Calculated properties

harmonic transition-state theory on RPBE//rev-vdW-DF2 run on reaction of adsorbed Ti(C2H5)Br3 with adsorbed H to give adsorbed TiBr3 and adsorbed C2H6 on Al-terminated γ-TiAl(110) (remark: may include the slab's own magnetism; a much lower path may exist) finished: log10 of the backward rate constant in s⁻¹ (300 °C, per site at unit coverages) = -2.5
harmonic transition-state theory on optB88-vdW//rev-vdW-DF2 run on reaction TiCpCl3* + Al* → TiCpCl2* + AlCl* on Al-terminated Al3Ti(110) (remark: the same calculation in rev-vdW-DF2 missed its lab check on barriers; a lower path, on which other bonds change too, may exist) finished: log10 of the backward rate constant in s⁻¹ (300 °C, per site at unit coverages) = -0.8
harmonic transition-state theory on rev-vdW-DF2 run on surface reaction CH2ICO(ads) + O(ads) → CHICO(ads) + OH(ads) on Ru(0001) (remark: this method missed its lab check on barriers; the barrier may be too low, as DFT didn't follow the whole path; a reactant or product has no intact minimum) finished: log10 of the backward rate constant in s⁻¹ (300 °C, per site at unit coverages) = -2.2
harmonic transition-state theory on RPBE//rev-vdW-DF2 run on the reaction SiFCH3* → SiCH3* + F* on Si-terminated tetragonal MoSi2(112) (remark: the surface itself rearranges; a lower minimum than the products' lies just after the saddle) finished: log10 of the backward rate constant in s⁻¹ (300 °C, per site at unit coverages) = 3.2